Simulation summary

According to r2SCAN+rVV10, an unsupported (011) nanosheet comprising 8 cationic layers of m-ZrO₂ (P21/c) (each face losing 3 O per 38 Å² and gaining 2 F for every O lost) (remark: not checked against measurements) has an interlayer relaxation between cation layers 1 and 2 relative to the bulk (numbered from the surface, averaged over both faces) of 4.3 %, an interlayer relaxation between cation layers 2 and 3 relative to the bulk (numbered from the surface, averaged over both faces) of -2.9 %, an interlayer relaxation between cation layers 3 and 4 relative to the bulk (numbered from the surface, averaged over both faces) of 5.9 % and an interlayer relaxation between cation layers 4 and 5 relative to the bulk (numbered from the surface, averaged over both faces) of -3.6 %.

At the r2SCAN+rVV10 level, a free-standing (101) slab of polar orthorhombic (Pca21) Hf₀.₅Zr₀.₅O₂ with 8 cation layers (polar axis c, Hf and Zr in alternate planes, at -1.5% biaxial strain, bare, faces named by its polarization as cut) (remark: this method missed its lab check; the film left that phase as it relaxed, and what it became depends on the search) shows a bulk-referenced out-of-plane strain between cation planes 1 and 2 (labeled from the face with positive bound polarization charge) of -14.4 %, a bulk-referenced out-of-plane strain between cation planes 2 and 3 (labeled from the face with positive bound polarization charge) of 8.0 %, a bulk-referenced out-of-plane strain between cation planes 3 and 4 (labeled from the face with positive bound polarization charge) of 5.2 %, a bulk-referenced out-of-plane strain between cation planes 4 and 5 (labeled from the face with positive bound polarization charge) of -1.4 %, a bulk-referenced out-of-plane strain between cation planes 5 and 6 (labeled from the face with positive bound polarization charge) of 1.8 % and a bulk-referenced out-of-plane strain between cation planes 6 and 7 (labeled from the face with positive bound polarization charge) of 12.5 %.

According to r2SCAN+rVV10, an unsupported (1̄01) nanosheet comprising 12 cationic layers of m-HfO₂ (P21/c) (adsorbate-free) (remark: this method missed its lab check) has an interlayer relaxation between cation layers 1 and 2 relative to the bulk (numbered from the surface, averaged over both faces) of -9.0 %, an interlayer relaxation between cation layers 2 and 3 relative to the bulk (numbered from the surface, averaged over both faces) of -0.8 %, an interlayer relaxation between cation layers 3 and 4 relative to the bulk (numbered from the surface, averaged over both faces) of 0.9 %, an interlayer relaxation between cation layers 4 and 5 relative to the bulk (numbered from the surface, averaged over both faces) of -0.6 %, an interlayer relaxation between cation layers 5 and 6 relative to the bulk (numbered from the surface, averaged over both faces) of -0.1 % and an interlayer relaxation between cation layers 6 and 7 relative to the bulk (numbered from the surface, averaged over both faces) of 0.1 %.

According to r2SCAN+rVV10, an unsupported 12-cation-layer slab model of the (101̄0) surface of α-Al₂O₃ (corundum, R3̄c) (indexed with a = 4.8 Å, b = 4.8 Å, c = 13.0 Å, slab cell relaxed in plane, per-area values normalized to the as-cut area, no adsorbates) (remark: this method missed its lab check) has an interlayer relaxation between cation layers 1 and 2 relative to the bulk (numbered from the surface, averaged over both faces) of 1.1 %, an interlayer relaxation between cation layers 2 and 3 relative to the bulk (numbered from the surface, averaged over both faces) of 7.5 %, an interlayer relaxation between cation layers 3 and 4 relative to the bulk (numbered from the surface, averaged over both faces) of -2.5 %, an interlayer relaxation between cation layers 4 and 5 relative to the bulk (numbered from the surface, averaged over both faces) of 2.8 %, an interlayer relaxation between cation layers 5 and 6 relative to the bulk (numbered from the surface, averaged over both faces) of -0.5 % and an interlayer relaxation between cation layers 6 and 7 relative to the bulk (numbered from the surface, averaged over both faces) of 1.4 %.